Computed values

PBEsol gives Hf<sub>2</sub>GaN in R-3m, rhombohedral an elastic constant C<sub>13</sub> of 117.2 GPa, an elastic constant C<sub>33</sub> of 259.1 GPa, an elastic constant C<sub>44</sub> of 96.45 GPa, a ν (Hill average) of 0.267, an isotropic aggregate V<sub>P</sub> of 4.897 km/s and a polycrystalline transverse sound velocity of 2.762 km/s. PBEsol gives GdPd<sub>2</sub>Ga<sub>3</sub> in P6/mmm, hexagonal an elastic constant C<sub>13</sub> of 85.80 GPa, an elastic constant C<sub>33</sub> of 240.2 GPa, an elastic constant C<sub>44</sub> of 58.97 GPa, a max. atomic spin moment m<sub>s</sub> of 6.990 μ_B, a ν (Hill average) of 0.292 and an isotropic aggregate V<sub>P</sub> of 4.648 km/s. LDA predicts that Cu2CdSiS4 in I-42m has an elastic constant C<sub>13</sub> of 75.75 GPa, an elastic constant C<sub>33</sub> of 113.0 GPa, an elastic constant C<sub>44</sub> of 43.11 GPa, a ν (Hill average) of 0.340, an isotropic aggregate V<sub>P</sub> of 5.483 km/s and a polycrystalline transverse sound velocity of 2.699 km/s. PBEsol predicts that Y<sub>3</sub>MnAl<sub>3</sub>Ge<sub>2</sub> in P-62m, hexagonal (remark: not the ground state) has an elastic constant C<sub>13</sub> of 65.86 GPa, an elastic constant C<sub>33</sub> of 175.5 GPa, an elastic constant C<sub>44</sub> of 96.18 GPa, a max. atomic spin moment m<sub>s</sub> of 1.972 μ_B, a ν (Hill average) of 0.200 and an isotropic aggregate V<sub>P</sub> of 5.946 km/s. PBEsol predicts that RuRh2Pd in P4/mmm has an elastic constant C<sub>13</sub> of 196.2 GPa, an elastic constant C<sub>33</sub> of 415.8 GPa, an elastic constant C<sub>44</sub> of 163.7 GPa, a ν (Hill average) of 0.272, an isotropic aggregate V<sub>P</sub> of 6.158 km/s and a polycrystalline transverse sound velocity of 3.445 km/s. PBEsol predicts that MoRh<sub>2</sub>Cu in I4/mmm, tetragonal has an elastic constant C<sub>13</sub> of 223.0 GPa, an elastic constant C<sub>33</sub> of 391.8 GPa, an elastic constant C<sub>44</sub> of 133.2 GPa, a ν (Hill average) of 0.321, an isotropic aggregate V<sub>P</sub> of 6.070 km/s and a polycrystalline transverse sound velocity of 3.114 km/s. PBEsol predicts that Mn<sub>4</sub>ZnN<sub>3</sub> in P6<sub>3</sub>/mmc, hexagonal has an elastic constant C<sub>13</sub> of 139.0 GPa, an elastic constant C<sub>33</sub> of 358.4 GPa, an elastic constant C<sub>44</sub> of 110.0 GPa, a max. atomic spin moment m<sub>s</sub> of 2.251 μ_B and a ν (Hill average) of 0.273. PBEsol gives Ni<sub>2</sub>GaSi in P4/mmm, tetragonal an elastic constant C<sub>13</sub> of 150.3 GPa, an elastic constant C<sub>33</sub> of 211.3 GPa, an elastic constant C<sub>44</sub> of 64.75 GPa, a ν (Hill average) of 0.370, an isotropic aggregate V<sub>P</sub> of 5.583 km/s and a polycrystalline transverse sound velocity of 2.538 km/s. HSE06 gives CaMnFeSi<sub>2</sub> in I-4m2, tetragonal (remark: doubtful: the cell isn't fully relaxed) an elastic constant C<sub>13</sub> of 43.04 GPa, an elastic constant C<sub>33</sub> of 151.7 GPa, an elastic constant C<sub>44</sub> of 57.71 GPa, a max. atomic spin moment m<sub>s</sub> of 4.004 μ_B and a ν (Hill average) of 0.207. PBEsol gives HfNi<sub>6</sub>Zn in P-6m2, hexagonal an elastic constant C<sub>13</sub> of 135.3 GPa, an elastic constant C<sub>33</sub> of 335.0 GPa, an elastic constant C<sub>44</sub> of 57.75 GPa, a max. atomic spin moment m<sub>s</sub> of 0.073 μ_B, a ν (Hill average) of 0.354 and an isotropic aggregate V<sub>P</sub> of 5.150 km/s. PBEsol predicts that Ag2 Be1 Se4 Sn1 in I4̄ has an elastic constant C<sub>13</sub> of 51.24 GPa, an elastic constant C<sub>33</sub> of 70.69 GPa, an elastic constant C<sub>44</sub> of 22.99 GPa, a ν (Hill average) of 0.359, an isotropic aggregate V<sub>P</sub> of 3.836 km/s and a polycrystalline transverse sound velocity of 1.797 km/s. PBEsol gives Mg<sub>2</sub>PbS<sub>3</sub> in P-3m1, trigonal an elastic constant C<sub>13</sub> of 48.63 GPa, an elastic constant C<sub>33</sub> of 130.6 GPa, an elastic constant C<sub>44</sub> of 49.17 GPa, a ν (Hill average) of 0.259, an isotropic aggregate V<sub>P</sub> of 5.091 km/s and a polycrystalline transverse sound velocity of 2.904 km/s. PBEsol predicts that Zn<sub>5</sub>S<sub>2</sub>SeTe<sub>2</sub> in I-4m2, tetragonal has an elastic constant C<sub>13</sub> of 50.42 GPa, an elastic constant C<sub>33</sub> of 83.04 GPa, an elastic constant C<sub>44</sub> of 36.93 GPa, a ν (Hill average) of 0.305, an isotropic aggregate V<sub>P</sub> of 4.380 km/s and a polycrystalline transverse sound velocity of 2.319 km/s. PBEsol gives Mn<sub>2</sub>Te<sub>3</sub> in P6<sub>3</sub>/mcm, hexagonal an elastic constant C<sub>13</sub> of 20.54 GPa, an elastic constant C<sub>33</sub> of 84.00 GPa, an elastic constant C<sub>44</sub> of 39.58 GPa, a max. atomic spin moment m<sub>s</sub> of 3.059 μ_B, an isotropic aggregate V<sub>P</sub> of 3.363 km/s and a polycrystalline transverse sound velocity of 2.128 km/s. PBEsol predicts that Ti3Cu4Al2 in P-3m1 has an elastic constant C<sub>13</sub> of 69.02 GPa, an elastic constant C<sub>33</sub> of 291.6 GPa, an elastic constant C<sub>44</sub> of 47.54 GPa, a max. atomic spin moment m<sub>s</sub> of 0.487 μ_B, a ν (Hill average) of 0.313 and an isotropic aggregate V<sub>P</sub> of 6.037 km/s. PBEsol gives Ga4 Mn2 Y1 in I4/mmm an elastic constant C<sub>13</sub> of 38.85 GPa, an elastic constant C<sub>33</sub> of 238.3 GPa, an elastic constant C<sub>44</sub> of 39.50 GPa, a max. atomic spin moment m<sub>s</sub> of 2.325 μ_B, a ν (Hill average) of 0.262 and an isotropic aggregate V<sub>P</sub> of 4.937 km/s. PBEsol predicts that Fe<sub>5</sub>Ge in P-3m1, trigonal has an elastic constant C<sub>13</sub> of 108.2 GPa, an elastic constant C<sub>33</sub> of 384.3 GPa, an elastic constant C<sub>44</sub> of 66.23 GPa, a max. atomic spin moment m<sub>s</sub> of 2.413 μ_B, a ν (Hill average) of 0.332 and an isotropic aggregate V<sub>P</sub> of 5.920 km/s. PBEsol gives CoCuAl in P3m1 an elastic constant C<sub>13</sub> of 86.21 GPa, an elastic constant C<sub>33</sub> of 288.1 GPa, an elastic constant C<sub>44</sub> of 57.88 GPa, a max. atomic spin moment m<sub>s</sub> of 0.878 μ_B and a ν (Hill average) of 0.325. rVV10 gives MoVS<sub>3</sub>Te in P3m1, trigonal an elastic constant C<sub>13</sub> of 13.36 GPa, an elastic constant C<sub>33</sub> of 58.68 GPa, an elastic constant C<sub>44</sub> of 10.84 GPa, a max. atomic spin moment m<sub>s</sub> of 0.797 μ_B and a ν (Hill average) of 0.267. PBEsol predicts that TiIrGe in P-6m2, hexagonal has an elastic constant C<sub>13</sub> of 80.89 GPa, an elastic constant C<sub>33</sub> of 363.9 GPa, an elastic constant C<sub>44</sub> of 63.05 GPa, a ν (Hill average) of 0.324, an isotropic aggregate V<sub>P</sub> of 5.258 km/s and a polycrystalline transverse sound velocity of 2.681 km/s. PBEsol gives CoNi<sub>4</sub> in I4/m, tetragonal an elastic constant C<sub>13</sub> of 186.1 GPa, an elastic constant C<sub>33</sub> of 326.5 GPa, an elastic constant C<sub>44</sub> of 161.9 GPa, a max. atomic spin moment m<sub>s</sub> of 1.741 μ_B, a ν (Hill average) of 0.288 and an isotropic aggregate V<sub>P</sub> of 6.418 km/s. PBEsol gives PtSbSe in P3m1, trigonal an elastic constant C<sub>13</sub> of 50.88 GPa, an elastic constant C<sub>33</sub> of 102.5 GPa, an elastic constant C<sub>44</sub> of 12.23 GPa, a ν (Hill average) of 0.392, an isotropic aggregate V<sub>P</sub> of 2.993 km/s and a polycrystalline transverse sound velocity of 1.263 km/s. BEEF-vdW gives Ta<sub>2</sub>AuAl in P4/mmm, tetragonal an elastic constant C<sub>13</sub> of 127.3 GPa, an elastic constant C<sub>33</sub> of 243.8 GPa, an elastic constant C<sub>44</sub> of 107.4 GPa, a ν (Hill average) of 0.316, an isotropic aggregate V<sub>P</sub> of 4.353 km/s and a polycrystalline transverse sound velocity of 2.256 km/s. PBEsol predicts that MgSc<sub>2</sub>O in R3m, rhombohedral has an elastic constant C<sub>13</sub> of 36.36 GPa, an elastic constant C<sub>33</sub> of 154.9 GPa, an elastic constant C<sub>44</sub> of 10.88 GPa, a ν (Hill average) of 0.374, an isotropic aggregate V<sub>P</sub> of 5.882 km/s and a polycrystalline transverse sound velocity of 2.636 km/s.